Mn on Ti's site in alpha-Ti (space group P63/mmc) was studied in GGA-PBEsol (remark: this method missed its lab check), where its lowest eigenvalue of the elastic dipole tensor (positive for lattice expansion) equals -3.9 eV, its P2, elastic dipole tensor eigenvalue with P1 ≤ P2 ≤ P3 (positive for expansion) equals -3.6 eV and its largest principal value of the elastic dipole tensor (positive for lattice expansion) equals -3.6 eV. A vacancy of O next to interstitial H in monoclinic ZrO2 (space group P21/c) (in its lowest form at each charge) was studied in DD-r²SCAN (remark: not checked against measurements), where its minimum eigenvalue of the elastic dipole tensor P(q = -1), electron chemical potential at the VBM (positive for a defect that expands the host) equals -4.1 eV, its intermediate principal value of the elastic dipole tensor (positive = expansive) for charge state -1, Fermi level at the VBM equals -0.4 eV and its largest elastic dipole eigenvalue at charge -1, Fermi energy at the valence-band maximum (positive if the lattice expands) equals 8.2 eV.